Q: What does HSE06 give for Zr₃TiSe₈ (No. 65)?
A: The density is 5.173 g/cm³, the mean distance to the nearest neighbour is 2.570 Å, the lattice constant a is 8.977 Å, the lattice constant b is 9.030 Å, the lattice constant c is 7.549 Å and the mean distance from the Se site to its 3 nearest neighbours is 2.637 Å.

Q: What does r²SCAN give for Hf₃ZrC₂ (No. 166)?
A: The lattice constant a is 6.586 Å, the lattice constant c is 15.82 Å, the density is 10.91 g/cm³ and the mean distance to the nearest neighbour is 2.266 Å.

Q: What does LDA give for MoCu₃Co₂ (No. 187) (remark: doubtful: it includes the strain energy of another functional's geometry)?
A: The formation energy is 0.33 eV/atom.

Q: What does SOGGA11 give for YC (P63/mmc)?
A: The volume is 16.7 Å³/atom.

Task: estimate the PBEsol result for Ca₂TiBiO₆ (No. 146).
Answer: volume 13.1 Å³/atom

Task: estimate the GLLB-SC result for Ba2CaS3 (P-3m1).
Answer: calculated smallest direct gap 4.615 eV

Task: estimate the PBEsol result for Ni₅Cu₃In₄ (No. 156).
Answer: density of states within about 0.4 eV of the Fermi level 0.557 states/eV per atom

Task: estimate the HSE12s result for SrCa₇Ni₄ (No. 1) ((100) biaxial strain, ε∥ = +4.5%, ε⊥ = 0).
Answer: calculated band gap 0.00 eV

Q: What does OFR2 give for SrCd6ZnAg3 (Amm2)?
A: The density of states within about 0.4 eV of the Fermi level is 0.397 states/eV per atom.

Task: estimate the PET-OMat-S (machine-learned potential) result for Co₂Pt₂Ni₃ (No. 12).
Answer: formation energy -0.07 eV/atom

Task: estimate the PET-OMat-S (machine-learned potential) result for Cd₃Y₃AgCuZn (No. 174).
Answer: formation energy -0.35 eV/atom

Task: estimate the PBEsol result for In3B2Sb5 (I-4m2).
Answer: density of states within about 0.2 eV of the Fermi level 0.144 states/eV per atom

Task: estimate the r²SCAN result for Mo₂Si (No. 162) ((0001) in-plane biaxial strain of +1.5%).
Answer: density of states within about 0.2 eV of the Fermi level 0.432 states/eV per atom, energy relative to the unstrained cell 4.054 meV/atom and mean in-plane stress, positive in tension 2.582 GPa

Task: estimate the r²SCAN+rVV10 result for Ge₃PbC₆ (No. 160).
Answer: volume 12.0 Å³/atom

Q: What does HSE06+D3 give for HfZrSeO₅ (No. 6)?
A: The lattice constant a is 4.043 Å, the lattice constant b is 3.275 Å, the lattice constant c is 8.127 Å, the density is 6.640 g/cm³, the mean distance to the nearest neighbour is 1.910 Å and the β of the conventional cell is 94.88 °.

Q: What does PBEsol give for CuHg₂GaS₄ (No. 121)?
A: The bulk modulus is 72 GPa.